formula & space group & method & formation energy from the elements [eV per atom] \\
\hline
Ca₂YTaO₆ & P2₁/c & DFT (r2SCAN) & -3.47 \\
TlSbO₃ & Pbcm & r2SCAN+rVV10 & -1.15 \\
PaNi₂B₂ & C2/c & DFT (r2SCAN) & -0.47 \\
MnZrO₃ & R3c & DFT (r2SCAN) & -2.96 \\